DFT results

Calculations on thortveitite-type indium digermanate(110) (space group C2/m) (d_slab = 5.2 Å) with HSE06@PBE yield an E_vac − E_VBM of 8.84 eV.

Calculations on the (010) surface of GeSi2N4 (space group P21/m) (4.4 Å film) with HSE06@PBE yield an E_vac − E_VBM of 6.72 eV.

Calculations on diindium trisulfide(11-20) (space group R-3) (d_slab = 12.9 Å) with LDA yield an E_vac − E_VBM of 6.72 eV.

With PBEsol, we obtain for titanium(IV) oxide-II(010) (d_slab = 11.2 Å) an E_vac − E_VBM of 7.11 eV. As measured, TiO2 (phase not stated) has an ionisation energy of 7.3 eV.